At the HSE06 hybrid DFT level, tetragonal SrLiSb (#129) shows a calculated band gap of 1.26 eV.

At the r2SCAN meta-GGA level, Li2CdSnSe4 (I-42m) shows an energy of formation of -0.93 eV/atom.

According to HISS, tetragonal PdNi$_{3}$Nb$_{4}$Hf$_{4}$ (#107) has a calculated band gap of 0.00 eV.

At the HSE06 hybrid DFT level, rhombohedral FeNaS$_{3}$ (#148) (+1% biaxial strain in the (0001) plane) shows a volume of 19.3 Å³/atom.